Calculated properties

BaMg7Al4Te14 (Cm) by r²SCANh -> volume 34.1 Å³ per atom
WSnMgBaO6 (R3m) by DFT-r2SCAN -> net magnetic moment 0.00 μB per atom
Al4ZnON4 (R3m) by DFT-r2SCAN -> bulk modulus 198 GPa
Rh3ZnGa2 (P4/mmm), (110) surface by DFT-r2SCAN -> work function 4.72 eV
MnTi3B8 (P6/mmm) by DFT-r2SCAN -> density 4.73 g/cm³, energy above competing phases 0 meV/atom, cohesive energy 6.49 eV/atom, states at Fermi level 0.10 per eV per atom
Pd8Sm3Sb4 (Fm-3m) by DFT-r2SCAN -> bulk modulus 121 GPa
Si3P4 (C2/m), temperature: 300 by DFT-HSE06 -> lattice thermal conductivity in its best direction at 300 K by the Boltzmann equation in HSE06 55.99 W/(m K), mean lattice thermal conductivity with one isotope of each element at 300 K by the Boltzmann equation in HSE06 25.92 W/(m K), share of the heat-carrying phonons' scattering that is by four-phonon collisions at 300 K by the Boltzmann equation in HSE06 8.7 %, free path beyond which half of the heat is carried at 300 K by the Boltzmann equation in HSE06 129.4 nm, lattice thermal conductivity along a at 300 K by the Boltzmann equation in HSE06 17.21 W/(m K), lattice thermal conductivity along b at 300 K by the Boltzmann equation in HSE06 55.99 W/(m K)
Cd4Hg2RbCsTe7 (Cmm2) by DFT-r2SCAN -> volume 37.5 Å³ per atom
Co4Fe3 (R-3) by DFT-PBEsol -> mean spin polarisation of a current that phonons alone scatter 97 %, largest spin polarisation along any direction of a current that phonons alone scatter 98 %, size of the mean spin polarisation of a current that phonons alone scatter 97 %, phonon-limited resistivity at 300 K along the best direction 2.70 μΩ cm
GaAlP2 (Pna21) by G0W0 with the Wannier-Mott model (from r²SCAN) (remark: with the binding by the Wannier-Mott model) -> energy of the lowest direct exciton by G0W0 and the Bethe-Salpeter equation 2.67 eV
HgCd7Te8 (F-43m) by strained cells' levels (r²SCAN, without spin-orbit coupling) -> holes' deformation potential 2.1 eV
CrBe2CuO4 (P-3m1), temperature: 300 by r²SCAN+U -> share of the heat-carrying phonons' scattering that is by four-phonon collisions at 300 K by the Boltzmann equation in r2SCAN+U 6.7 %, free path beyond which half of the heat is carried at 300 K by the Boltzmann equation in r2SCAN+U 60.8 nm
MoZrTe2S2 (P-3m1), temperature: 300, bands: hse06, doping: 20 by Boltzmann transport at a constant relaxation time (r²SCAN's bands fitted to HSE06's, with spin-orbit coupling) -> Seebeck coefficient with 10²⁰ holes per cm³ at 300 K from the bands alone 1 μV/K, conductivity mass with 10²⁰ holes per cm³ at 300 K 1.64 mₑ, complexity factor with 10²⁰ holes per cm³ at 300 K 0.7
IrPTe (Pbca), temperature: 300 by DFT-r2SCAN -> lattice thermal conductivity along c at 300 K by the Boltzmann equation in r2SCAN 16.76 W/(m K), rise in the lattice thermal conductivity in r2SCAN at 300 K with one isotope of each element 7.9 %
(001) InKTe surface (Pnma) by DFT-r2SCAN (remark: perhaps lowered by a distortion) -> surface energy 0.23 J/m²
ordered MgSe0.5S0.5 (R3m), temperature: 300, grain: 20 by Boltzmann equation in PET-MAD, on a structure that the potential relaxed and DFT didn't -> mean lattice thermal conductivity at 300 K by the Boltzmann equation in a learned potential 20.85 W/(m K), lattice thermal conductivity in its best direction at 300 K by the Boltzmann equation in a learned potential 23.43 W/(m K), lattice thermal conductivity in its worst direction at 300 K by the Boltzmann equation in a learned potential 15.70 W/(m K), ratio of the best direction's lattice thermal conductivity to the worst's at 300 K by the Boltzmann equation in a learned potential 1.49, mean lattice thermal conductivity with one isotope of each element at 300 K by the Boltzmann equation in a learned potential 22.40 W/(m K), mean width of the phonons, as a share of their frequency, at 300 K by the Boltzmann equation in a learned potential 0.66 %